rVV10 predicts that a 2D sheet of zirconium tin sulfide ZrSn₂S₆ in P3̄1m, no. 162 (3 layers) has an electron effective mass of 0.43 m_e.

PBEsol predicts that the magnesium cadmium sulfide MgCd₄S₅ in I4̄m2, no. 119 has an electron effective mass of 0.15 m_e.

N12 gives brownmillerite-type Ca₂Al₂O₅ an electron effective mass of 0.50 m_e.

r2SCAN predicts that Lu₈O₈H₅F₃ in R3m, no. 160 has an electron effective mass of 1.96 m_e.